Within r2SCAN+rVV10 with HSE06 band edges, an Y monovacancy (VY) in Sb1 Se3 Y1 (P2₁/m, No. 11) (under the most favorable growth conditions for the defect) (remark: further charges may be stable) is found to have a charge-state +1 formation energy (EF at the VB maximum) of 1.63 eV, a charge-state -1 formation energy (EF at the VB maximum) of 2.35 eV and a charge-state -3 formation energy (EF at the VB maximum) of 2.53 eV.

Ag5 Ba2 La1 S6 (C2/m, No. 12) was studied in DFT-r2SCAN, where its formation energy from the elements equals -1.26 eV/atom.

Within r2SCAN with HSE06 band edges, Al on Sn's site in K4SnO4 (P-1) is found to have a zero-phonon line energy E_ZPL for capture of an electron by the defect with charge 0 of 1.36 eV, a reorganization energy for electron capture by the q = 0 defect of 1.02 eV, a ⟨ħω⟩ (e⁻ capture, initial q = 0) of 53 meV, a lower bound on the HR factor for electron capture at charge 0 of 19.5 and a classical ΔEb for nonradiative electron capture at charge 0 of 0.03 eV.

Within DFT-HSE06, a random alloy of Sn0.857Pt0.143Se2 (P-3m1) is found to have a theoretical band gap of 1.39 eV.

Within r2SCAN with HSE06 band edges, a Pb monovacancy (VPb) in Ge1 O5 Pb3 (P2₁, No. 4) (2a site at (0.01, 0, 0.02)) (remark: further charges may be stable) is found to have a (1−/2+) CTL above the VBM of 0.88 eV, a (1−/2+) CTL below the CBM of 2.42 eV, a (2−/1−) CTL above the VBM of 0.90 eV and a (2−/1−) CTL below the CBM of 2.41 eV.

An Ag monovacancy (VAg) in Ag1 Al1 Ge2 O6 (C2/c, No. 15) was studied in r2SCAN with HSE06 band edges (remark: further charges may be stable), where its number of unpaired electrons (q = 0) equals 1 and its number of unpaired electrons (q = -1) equals 0.00.

Within r2SCAN+U, the (1 0 0) face of O32 Ta1 Ti15 (P-4m2, No. 115) (top layer Ti₄O₈, then Ti₄O₈ and Ti₄O₈ and, on the other side, top layer Ti₃TaO₈, then Ti₄O₈) is found to have an average surface energy of the two slab faces of 0.95 J m⁻² and an azimuthally averaged mean surface stress (tensile > 0) of 2.3 N/m.

Hf on W's site in 2H-WS2 (P63/mmc) was studied in DD-RSH-CAM, where its (1−/0) CTL above the VBM equals 0.33 eV, its (1−/0) CTL below the CBM equals 1.29 eV, its (2−/1−) CTL above the VBM equals 0.90 eV and its (2−/1−) CTL below the CBM equals 0.71 eV.